When Sr2PbHfSi2O10 (space group P-1) is calculated with r2SCAN, the rigidity modulus is 59 GPa and the Young's modulus of elasticity is 150 GPa.
When CsTh2Te3 (space group P6_3/mmc) is calculated with r2SCAN, the rigidity modulus is 15 GPa and the Young's modulus of elasticity is 39 GPa.
We ran r2SCAN+rVV10 on Cd9Te7Se2 (space group P-4m2) and found that its rigidity modulus is 13 GPa and its Young's modulus of elasticity is 35 GPa.
We ran r2SCAN on Sr3Ca3CuNi4O15 (space group R3) and found that its rigidity modulus is 53 GPa and its Young's modulus of elasticity is 138 GPa.
When Ac2S3 (space group Pnma) is calculated with r2SCAN, the rigidity modulus is 32 GPa and the Young's modulus of elasticity is 83 GPa.
When Sc7HfW11SbO48 (space group P1) is calculated with r2SCAN, the rigidity modulus is 25 GPa and the Young's modulus of elasticity is 60 GPa.
We ran r2SCAN+rVV10 on Ca4LaAsSe4 (space group I4/m) and found that its rigidity modulus is 37 GPa and its Young's modulus of elasticity is 92 GPa.
We ran r2SCAN+rVV10 on Mg22SnTe24 (space group P-42m) and found that its rigidity modulus is 13 GPa and its Young's modulus of elasticity is 35 GPa.
We ran r2SCAN on BaScZr2N4 (space group R-3m) and found that its rigidity modulus is 126 GPa and its Young's modulus of elasticity is 306 GPa.
We ran r2SCAN on Ti2PdHg (space group P4/nmm) and found that its rigidity modulus is 39 GPa and its Young's modulus of elasticity is 106 GPa.
We ran r2SCAN on Ta12C11Sb (space group P-3m1) and found that its rigidity modulus is 163 GPa and its Young's modulus of elasticity is 413 GPa.
When Na2CeO3 (space group C2/m) is calculated with r2SCAN, the rigidity modulus is 37 GPa and the Young's modulus of elasticity is 94 GPa.
When K3SnBS5 (space group Cm) is calculated with r2SCAN+rVV10, the rigidity modulus is 6 GPa and the Young's modulus of elasticity is 16 GPa.
We ran r2SCAN on Dy2Ru2GaSi3 (space group P21/m) and found that its rigidity modulus is 79 GPa and its Young's modulus of elasticity is 196 GPa.
We ran r2SCAN+rVV10 on CsNaSe (space group P4/nmm) and found that its rigidity modulus is 10 GPa and its Young's modulus of elasticity is 26 GPa.
We ran PBEsol on Ba4Cu5Ag (space group Amm2) and found that its rigidity modulus is 14 GPa and its Young's modulus of elasticity is 35 GPa.
We ran r2SCAN on Ni3InAs (space group Pbcm) and found that its rigidity modulus is 40 GPa and its Young's modulus of elasticity is 110 GPa.
When Al3O3(BO3) (space group Pm) is calculated with r2SCAN, the rigidity modulus is 80 GPa and the Young's modulus of elasticity is 202 GPa.
When LaTi3Bi4 (space group Fmmm) is calculated with r2SCAN+rVV10, the rigidity modulus is 52 GPa and the Young's modulus of elasticity is 126 GPa.
When Ca3Y3Al2 (space group Im-3m) is calculated with r2SCAN, the rigidity modulus is 30 GPa and the Young's modulus of elasticity is 72 GPa.
When Cd2In2Se5 (space group P2_1) is calculated with r2SCAN+rVV10, the rigidity modulus is 15 GPa and the Young's modulus of elasticity is 40 GPa.
When Pb9TiO11 (space group P4) is calculated with r2SCAN+rVV10, the rigidity modulus is 20 GPa and the Young's modulus of elasticity is 49 GPa.
We ran r2SCAN on Na3Mg2TaO6 (space group C2/m) and found that its rigidity modulus is 79 GPa and its Young's modulus of elasticity is 192 GPa.
We ran r2SCAN+U on NiMoO(PO4)2 (space group Pnma) and found that its rigidity modulus is 32 GPa and its Young's modulus of elasticity is 77 GPa.